crystal  symmetry  system  functional  remark  total-energy difference E − E(ordered I4/m) [meV/atom]
Sr2TiSnO6  P4/mbm  -  SCAN  doubtful: it includes the strain energy of another functional's geometry  -2.298
Sr2MgWO6  #124  -  PW91  doubtful: it includes the strain energy of another functional's geometry  97.34
Sr2TiRuO6  P4/mbm  -  DFT (PBEsol)  doubtful: it includes the strain energy of another functional's geometry  15.66
Sr2ZrHfO6  P4/mcc  -  DFT (PBE)  -  0.348
Sr2HfTiO6  P4/mbm  -  rSCAN  doubtful: it includes the strain energy of another functional's geometry  -0.403
Ba2ZrSnO6  #123  P4/mmm atomic arrangement with 33% mixed pairs  SCAN  doubtful: it includes the strain energy of another functional's geometry  16.08
Pb2RuNbO6  #124  -  DFT (PBEsol)  doubtful: it includes the strain energy of another functional's geometry  15.76
Sr2HfSnO6  #124  -  PBE0  doubtful: it includes the strain energy of another functional's geometry  5.785
Sr2HfRuO6  P4/mbm  -  LAK  doubtful: it includes the strain energy of another functional's geometry  41.03
Sr2NbRuO6  P4/mbm  -  DFT (r2SCAN)  doubtful: it includes the strain energy of another functional's geometry  20.49
Sr2TiIrO6  #124  -  DFT (PBE)  -  21.26